DFT results

## Sc4S3O4 (Amm2, No. 38)
B1WC results
calculated band gap: 2.7 eV

## HgPd2Pt2 (Immm, No. 71)
HSE12 results
calculated band gap: 0.0 eV

## PbRhZrLi (F-43m, No. 216), cell parameters taken from LiZrRhSn
WC results
calculated band gap: 1.3 eV

## TiTlCsF6 (P312, No. 149)
vdW-DF3-opt2 results
calculated band gap: 4.0 eV

## CuSbAs2 (I-42d, No. 122)
HISS results
remark: doubtful
calculated band gap: 0.3 eV

## ZnMgS2 (Pmc21, No. 26)
PBE0 results
calculated band gap: 4.6 eV

## Sc2S3 (R-3), at 2 GPa
DD-RSH-CAM results
calculated band gap: 2.8 eV
experimental value: Sc2S3 (Fddd) at ambient pressure: band gap 2.8 eV

## PtMoHf2 (Fm-3m, No. 225)
WC results
calculated band gap: 0.0 eV

## Li2PbGeSeS3 (Cm)
evGW@r2SCAN results
remark: doubtful: the result may have an error that comes from the set-up or the analysis
calculated band gap: 2.8 eV

## AlRb3H6 (Fm-3m, No. 225)
DSH results
calculated band gap: 5.4 eV

## Zn2Na2PAs (P-6m2, No. 187)
HSE results
calculated band gap: 1.5 eV

## Cr3Si-type PtNb3
HSE03 results
calculated band gap: 0.0 eV
experimental value: band gap 0 eV (A15, a metal, no gap)

## Mo2Ti3Nb4 (P-3m1, No. 164), cell parameters taken from Nb4W3Mo2
MS-PBEl results
calculated band gap: 0.0 eV

## chalcopyrite InCuS2 (I-42d, No. 122), (001) biaxial strain, ε = +3%
N12-SX results
calculated band gap: 1.2 eV
experimental value: unstrained InCuS2 (I-42d): band gap 1.57 eV

## Co4NiNb (F-43m, No. 216)
TM results
calculated band gap: 0.0 eV

## GaNb2Sb3 (P-4m2, No. 115)
r²SCAN results
calculated band gap: 0.0 eV

## InNaAg2Br4 (P2/m, No. 10), cell parameters taken from K2NaInBr4
HSE results
calculated band gap: 2.9 eV

## NaKSe (P4/nmm, No. 129)
GAM results
calculated band gap: 1.8 eV

## AuLaOS (Cmme, No. 67)
LDA results
calculated band gap: 0.7 eV

## InAl2YO6 (R-3, No. 148)
LDA results
calculated band gap: 3.8 eV

## Pb2Si (P3m1, No. 156)
HSE results
calculated band gap: 0.0 eV

## BiIrS (Pca21, No. 29)
GGA-PBEsol results
calculated band gap: 0.5 eV

## AuK4RbSb2 (R-3m, No. 166)
HISS results
calculated band gap: 1.7 eV

## Rb2NaLiZn2Se4 (C222)
r²SCAN results
calculated band gap: 2.1 eV

## Li2GaF5 (P4/mmm)
HSE results
calculated band gap: 7.3 eV

## AlB2PAs2 (Imm2, No. 44)
GW (G₀W₀@PBE) results
calculated band gap: 1.2 eV

## MgCa3O4 (Cmmm, No. 65)
DD-RSH-CAM results
calculated band gap: 7.4 eV

## Cr2CaAs2 (P-3m1, No. 164)
MS-B86bl results
remark: not the ground state
calculated band gap: 0.0 eV

## ZrCaGeO5 (P-1, No. 2)
AM05 results
calculated band gap: 3.9 eV

## IrRhCdAl (F-43m)
HSE results
calculated band gap: 0.0 eV

## InGa6P5As2 (R3m)
r2SCAN+D3(BJ) results
calculated band gap: 0.9 eV

## V2CO (I41/amd, No. 141), cell parameters taken from Ti2CO
GGA-PBEsol results
calculated band gap: 0.0 eV